Computed values

Ge1 O4 Pt1 (Fdd2, orthorhombic) / r²SCAN / magnetic moment: 0.00 μB/atom
Zn2SiO4-II, temperature: 300 / r²SCAN / lattice thermal conductivity along c at 300 K by the Boltzmann equation in r2SCAN: 11.00 W/(m K) / ratio of the lattice thermal conductivity to the linear expansion at 300 K in r2SCAN: 4.62 MW/m